wurtzite ZnO with Mg on 41.7% of the cation sites, stress-free, one quasi-random Zn28Mg20O48 cell, uniform polarization reversal through the layered hexagonal structure by DFT-LDA (remark: the same calculation in r2SCAN+rVV10 missed its lab check; real films switch at far lower fields) → E_c,int from the path's maximum slope, forward direction 10.9 MV/cm, intrinsic coercive field from the maximum slope of the switching path, backward 10.9 MV/cm
wurtzite GaN alloyed with Ca and Ta at 16.7% and 8.33% of the cation sites, respectively, stress-free, single Ga36Ca8Ta4N48 special quasirandom structure, collective polarization reversal through the hexagonal-BN-like intermediate by GGA-PBEsol (remark: the same calculation in r2SCAN+rVV10 missed its lab check; real films switch at far lower fields) → E_c,int from the path's maximum slope, forward direction 31.0 MV/cm, intrinsic coercive field from the maximum slope of the switching path, backward 28.5 MV/cm
Ba-doped polar orthorhombic ZrO2 (Pca2₁) with Ba on 3.12% of cation sites and charge-compensating vacancies on 1.56% of O sites, film orientation (001), biaxial strain -2%, one Zr31BaO63 SQS, switching path: uniform, polar ↔ spacer layer swap by DFT-LDA (remark: the same calculation in r2SCAN+rVV10 missed its lab check; real films switch at far lower fields) → E_c,int from the path's maximum slope, forward direction 9.6 MV/cm, intrinsic coercive field from the maximum slope of the switching path, backward 6.7 MV/cm
polar orthorhombic (Pca21) HfO2 with Ni on 6.25% of the cation sites and compensating vacancies on 3.12% of the O sites, stress-free, one quasi-random Hf30Ni2O62 cell, uniform polarization reversal with oxygen crossing the cation planes, through Pbcm by r2SCAN+rVV10 (remark: this method missed its lab check; real films switch at far lower fields) → E_c,int from the path's maximum slope, forward direction 28.7 MV/cm, intrinsic coercive field from the maximum slope of the switching path, backward 16.4 MV/cm
polar o-phase of ZrO2 (Pca2_1) with Ge substituting 3.12% of the cations and 1.56% of the O sites left vacant without charge compensation, stress-free, one Zr31GeO63 SQS, homogeneous ferroelectric reversal along the tetragonal-mediated path by r²SCAN (remark: the same calculation in r2SCAN+rVV10 missed its lab check; real films switch at far lower fields) → E_c,int from the path's maximum slope, forward direction 11.1 MV/cm, intrinsic coercive field from the maximum slope of the switching path, backward 4.9 MV/cm
polar orthorhombic (Pca21) ZrO2 with La on 6.25% of the cation sites, Ce on 3.12% of the cation sites and compensating vacancies on 1.56% of the O sites, stress-free, one quasi-random Zr29La2CeO63 cell, uniform polarization reversal with oxygen crossing the cation planes, through Pbcm by r²SCAN (remark: the same calculation in r2SCAN+rVV10 missed its lab check; real films switch at far lower fields) → E_c,int from the path's maximum slope, forward direction 14.2 MV/cm, intrinsic coercive field from the maximum slope of the switching path, backward 14.3 MV/cm
lutetium-doped wurtzite Al0.83Sc0.17N (8.33% of cation sites), stress-free, single Al36Sc8Lu4N48 special quasirandom structure, collective polarization reversal through the hexagonal-BN-like intermediate by r2SCAN+rVV10 (remark: this method missed its lab check; real films switch at far lower fields) → E_c,int from the path's maximum slope, forward direction 19.0 MV/cm, intrinsic coercive field from the maximum slope of the switching path, backward 18.6 MV/cm
Ca-doped polar orthorhombic ZrO2 (Pca2₁) with Ca on 3.12% of cation sites and charge-compensating vacancies on 1.56% of O sites, uniform cation-plane-crossing switching path through Pbcm (oxygen crosses), (001) film, ε_biax = +2%, one quasirandom Zr31CaO63 cell by GGA-PBEsol (remark: the same calculation in r2SCAN+rVV10 missed its lab check; real films switch at far lower fields) → E_c,int from the path's maximum slope, forward direction 14.6 MV/cm, intrinsic coercive field from the maximum slope of the switching path, backward 14.7 MV/cm
Mg-doped polar orthorhombic Hf0.5Zr0.5O2 (Pca2₁) with Mg on 3.12% of cation sites and charge-compensating vacancies on 1.56% of O sites, biaxially strained (0%) (001) film, single Zr16Hf15MgO63 SQS, coherent polarization reversal through the tetragonal structure by r²SCAN (remark: the same calculation in r2SCAN+rVV10 missed its lab check; real films switch at far lower fields) → E_c,int from the path's maximum slope, forward direction 11.4 MV/cm, intrinsic coercive field from the maximum slope of the switching path, backward 10.5 MV/cm
erbium-doped wurtzite AlN (16.7% of cation sites), stress-free, single Al40Er8N48 special quasirandom structure, collective polarization reversal through the hexagonal-BN-like intermediate by GGA-PBEsol (remark: the same calculation in r2SCAN+rVV10 missed its lab check; real films switch at far lower fields) → E_c,int from the path's maximum slope, forward direction 22.6 MV/cm, intrinsic coercive field from the maximum slope of the switching path, backward 22.2 MV/cm
wz-AlN, uniform switching path through layered-hexagonal, (0001) film, ε_biax = +1% by r²SCAN (remark: the same calculation in r2SCAN+rVV10 missed its lab check; real films switch at far lower fields) → E_c,int from the path's maximum slope, forward direction 36.0 MV/cm, intrinsic coercive field from the maximum slope of the switching path, backward 35.9 MV/cm
beryllium-doped wurtzite Zn0.67Mg0.33O (16.7% of cation sites), stress-free, single Zn24Mg16Be8O48 special quasirandom structure, collective polarization reversal through the hexagonal-BN-like intermediate by DFT-LDA (remark: the same calculation in r2SCAN+rVV10 missed its lab check; real films switch at far lower fields) → E_c,int from the path's maximum slope, forward direction 16.8 MV/cm, intrinsic coercive field from the maximum slope of the switching path, backward 16.8 MV/cm